Simulation summary

amorphous TiO<sub>2</sub>-Ta<sub>2</sub>O<sub>5</sub>-GeO<sub>2</sub>-Nb<sub>2</sub>O<sub>5</sub> (molar ratio 58:13.6:23.7:4.7) by r2SCAN+rVV10 (remark: a learned potential made the glass) → mean Born charge (Ge) 4.09 e, mean Born charge (Nb) 6.07 e, mean Born charge (O) -2.43 e, mean Born charge (Ta) 6.37 e, mean Born charge (Ti) 5.09 e
amorphous Hf67Al33 oxynitride with 14% N by r2SCAN+rVV10 (remark: a learned potential made the glass) → mean Born charge (Al) 2.96 e, mean Born charge (Hf) 4.79 e, mean Born charge (N) -2.89 e, mean Born charge (O) -2.36 e